Simulation summary

HSE06 predicts that HgRb2O2 [I4/mmm] has a theoretical band gap of 3.5 eV.

r2SCAN+U predicts that FeF3 [Pmma] has a theoretical band gap of 0.6 eV.

r2SCAN+U gives WCu3O5 [C2/m] a theoretical band gap of 0.1 eV.

HSE06 predicts that Mn2SiO6 [Pnnm] has a theoretical band gap of 2.6 eV.

HSE06 predicts that ZrCrO4 [I41md] has a theoretical band gap of 1.4 eV.

r2SCAN+rVV10 predicts that MoLa3S6 [Pmc21] has a theoretical band gap of 0.6 eV.

HSE06 predicts that MgTe [P63/mmc] has a theoretical band gap of 1.3 eV. When MgTe (phase not stated) is measured, the band gap is 3.6 eV.

r²SCAN predicts that Ti7B3 [P63mc] has a theoretical band gap of 0.0 eV.

HSE06 gives beta-cristobalite SiO2 [I-42d] a theoretical band gap of 7.6 eV. When SiO2 (amorphous) is measured, the band gap is 8.8 eV (photoconductivity threshold taken as the gap).

GW (G0W0 from HSE06) gives WRb4S5 [P21/m] (start: HSE06) a theoretical band gap of 2.5 eV.

r²SCAN predicts that GaCo3Ge2 [P6/mmm] has a theoretical band gap of 0.0 eV.

r2SCAN+U gives RuFe2O5 [P-3c1] a theoretical band gap of 0.0 eV.

r2SCAN+U+rVV10 gives V2O5 [P21/m] a theoretical band gap of 1.3 eV. Measurements on V2O5 (Pmmn) find a band gap of 2.23 eV.

HSE06 predicts that BiTlKF6 [Cmmm] has a theoretical band gap of 3.3 eV.

HSE06 gives KBiMgIrO6 [R3] a theoretical band gap of 1.3 eV.

HSE06 predicts that VAg3O4 [Cmcm] has a theoretical band gap of 2.6 eV.